{"formula": "Ca4F10Mn", "sg": "No. 166", "case": "(10-11) slab, terminated by F over F, Ca, F, Ca, F, F and Mn, from the bulk band edges", "xc": "hybrid DFT (HSE06)", "ionization potential (IP) [eV]": 8.27}
{"formula": "Ba4Hf3S10", "sg": "I4/mmm", "case": "(001) surface, ending in S over Ba, from the bulk band edges", "xc": "hybrid DFT (HSE06)", "ionization potential (IP) [eV]": 4.72}
{"formula": "O5Ta2", "sg": "No. 55", "case": "(110) slab, terminated by O over O and Ta, from the bulk band edges", "xc": "DFT (r2SCAN)", "ionization potential (IP) [eV]": 7.66}
{"formula": "Ca2F8Si", "sg": "No. 12", "case": "(001) slab, terminated by Ca over 3 F, from the bulk band edges", "xc": "hybrid DFT (HSE06)", "ionization potential (IP) [eV]": 8.65}
{"formula": "ordered GaSb0.75As0.25", "sg": "No. 215", "case": "(210) slab, terminated by Ga over SbAs, from the bulk band edges", "xc": "hybrid DFT (HSE06)", "ionization potential (IP) [eV]": 4.69}
{"formula": "La5Si3O13", "sg": "P63/m", "case": "(10-10) surface, ending in 2 O over SiO, from the bulk band edges", "xc": "hybrid DFT (HSE06)", "ionization potential (IP) [eV]": 3.77}
{"formula": "Cd2P3SbSn2", "sg": "No. 5", "case": "(001) slab, terminated by a half layer of Sb over Cd, from the bulk band edges", "xc": "r²SCAN+rVV10", "ionization potential (IP) [eV]": 4.63}
{"formula": "C10H12CdN4O4", "sg": "P-1", "case": "(101) surface, ending in OH (out of C2O2N2H4) over C (out of CH), C and H, from the bulk band edges", "xc": "hybrid DFT (HSE06)", "ionization potential (IP) [eV]": 6.89}